| crystal | case | functional | remark | result |
|---|---|---|---|---|
| (2×1)-reconstructed Si(100) carrying one H on every dimer atom | etch step (*Si)2(*SiH)SiF + H2O(g) → (*Si)2SiF(OH) + *SiH2 (H2O breaking the Si-Si dimer bond), periodic surface cell, 1.18 nm² in area | r²SCAN+rVV10 | - | length of the Si–O bond formed in the reaction, in the product geometry 1.64 angstrom; length of the Si–H bond formed in the reaction, in the product geometry 1.48 angstrom |
| a-SiO$_{2}$ with 4.1 surface OH sites per nm² | etch step (*O)2Si(OH)2 + H2O(g) + NH3(g) → (*O)Si(OH)3 + *OH + NH3(g) (H2O breaking the Si-O back bond, with NH3 as the proton's relay; once the site has reacted with 1 H2O), Si site with initial Si-O bond lengths of 1.61, 1.63, 1.63 and 1.63 Å, cleavage of the 1.63 Å bond, 1.45 nm² surface cell | r²SCAN+rVV10 | one patch of a glass that a learned potential made; one site of one small amorphous model; the surface is metastable, as it has a lower form | r(Si–O) (newly formed bond, product) 1.64 angstrom; r(O–H) (newly formed bond, product) 0.97 angstrom |
| OH-terminated α-Al$_{2}$O$_{3}$(0001) with a bridging-OH coverage of 15.3 per nm² | reaction O-H* + Si(nPr)Cl3 → O-Si(nPr)Cl2* + HCl (first ligand exchange), slab model with a 1.37 nm² lateral cell | r²SCAN+rVV10 | - | product-state bond length of the newly formed Si–O bond 1.60 angstrom |